DFT results

Calculations on the (100) surface of Co2N (Pnnm) (6.3 Å film) with DFT (PBEsol) (remark: doubtful: the average over energy may be far from the value at the Fermi level itself, and can even change the other way) yield an electronic density of states near the Fermi level (within about 0.2 eV) of 1.207 states/eV per atom.

Calculations on orthorhombic hafnium tungsten titanium oxide Hf2WTiO8(100) surface (#44) (10.0 Å slab) with DFT (PBEsol) yield an electronic density of states near the Fermi level (within about 0.2 eV) of 0.260 states/eV per atom, a spin polarization near the Fermi level of 74.68 % and a largest local magnetic moment (spin contribution) of 0.772 μ_B.